DFT results

GFN1-xTB (tight binding) gives B5N4Sb (space group Imm2) (remark: without LO-TO splitting) a top zone-centre optical mode of 1021 cm-1.

r2SCAN predicts that monoclinic BiAlTe3 (space group P2_1/m, No. 11) has a formation energy from the elements of -0.33 eV/atom.

MS-B86bl predicts that tetragonal Ti3BC3 (space group P4/mmm, No. 123) (in the Sc3BC3 lattice) has an electronic DOS in a window of about ±0.2 eV centered on the Fermi energy of 0.320 states/eV per atom.

r2SCAN predicts that HfZr5Al3N3 (space group Cm) has a formation energy from the elements of -1.18 eV/atom.

TASK predicts that trigonal ordered Mg0.5Hg0.5S (space group P3m1, No. 156) (+2.25% [1-100] uniaxial strain, lateral dimensions fixed) has a calculated electronic band gap of 1.61 eV.

PET-MAD-S 1.6 (machine-learned potential) predicts that Ag2Cu (space group P4/nmm) has a lowest optical phonon frequency at Γ (imaginary shown as negative) of 62.92 cm-1.

r2SCAN predicts that tetragonal ordered Zr0.5Ti0.5AgSi2 (space group P4mm, No. 99) has a basal-plane ρe-ph at room temperature of 37.63 uOhm cm, a c-axis electron-phonon resistivity at room temperature of 53.72 uOhm cm, an EPC constant λ of 0.454 and an electronic MFP λe (T = 300 K) of 4.943 nm.

MACE-MPA-0 (machine-learned potential) predicts that tetragonal Co5Al4Ge (space group P4/mmm, No. 123) has a lowest optical phonon frequency at Γ (imaginary shown as negative) of 92.97 cm-1.

SevenNet-0 (machine-learned potential) gives tetragonal Co5Ni (space group P4/mmm, No. 123) an atomic volume of 10.8 Å3/atom.

DD-PBE0 gives rhombohedral ordered Sc0.25In0.5Al0.25N (space group R-3m, No. 166) ((0001) in-plane biaxial strain of +2.4%) a calculated electronic band gap of 2.36 eV.

LDA (VWN) predicts that orthorhombic SrNiSiGe2 (space group Fmm2, No. 42) has an electronic DOS in a window of about ±0.4 eV centered on the Fermi energy of 0.351 states/eV per atom.

rVV10 gives trigonal SnSc4Te7 (space group P-3m1, No. 164) (remark: without LO-TO splitting) a top zone-centre optical mode of 232 cm-1.

r2SCAN predicts that Ti2GaSb3 (space group P-4m2) (on the lattice of Zr2GaSb3) has an electronic DOS in a window of about ±0.2 eV centered on the Fermi energy of 0.490 states/eV per atom.

r2SCAN gives rhombohedral AgNiTe2 (space group R-3m, No. 166) a lattice parameter a of 3.815 Å, a c of 20.67 Å, a D_calc of 8.065 g/cc and an average nearest-neighbor distance of 2.713 Å.

EAM (force field) predicts that orthorhombic TaMo3 (space group Immm, No. 71) (applied [010]–[001] shear of +1.5%) has a lowest optical phonon frequency at Γ (imaginary shown as negative) of 138.2 cm-1.

PBEsol predicts that tetragonal LaRuIrGa2 (space group I-4m2, No. 119) has a bulk modulus of 128 GPa.

r2SCAN50 predicts that tetragonal LiNaMoSe4 (space group I-4, No. 82) has a calculated electronic band gap of 4.06 eV.

PBEsol predicts that Ga2TaNbO8 (space group Cmmm) has a reciprocal of the direction-averaged inverse hole effective mass of 1.756 m_0, a G_Hill of 99.43 GPa, a Hill-averaged Young's modulus of 256.5 GPa, a ν (Hill average) of 0.290 and a longitudinal sound speed in the polycrystalline material of 6.991 km/s.

HSE06 gives orthorhombic Sr2HfO4 (space group Pbam, No. 55) ((001) in-plane biaxial strain of -1.5%) a longest center-to-vertex distance in the O coordination polyhedron of 2.165 Å and a (001) out-of-plane strain of 0.828 %.

PBEsol predicts that rhombohedral Mg3AlGaO6 (space group R3m, No. 160) (remark: without LO-TO splitting) has a top zone-centre optical mode of 695 cm-1.

HSE06 predicts that Cu3Sc3SiSe8 (space group P-4) (-3.6% biaxial strain in the (001) plane, other dimensions held) has a calculated electronic band gap of 2.28 eV.

PBEsol gives monoclinic Cd6S5Se (space group C2/m, No. 12) a formation energy from the elements of -0.54 eV/atom.

optB86b-vdW predicts that hexagonal ordered W0.5Mo0.5C (space group P-6, No. 174) has an electronic DOS in a window of about ±0.4 eV centered on the Fermi energy of 0.226 states/eV per atom.

HSE06 predicts that cubic TiNbVW (space group F-43m, No. 216) (external pressure of 6 GPa) has an electronic DOS in a window of about ±0.2 eV centered on the Fermi energy of 1.249 states/eV per atom and a Fermi velocity averaged over the Fermi surface of 4.783 10⁵ m/s.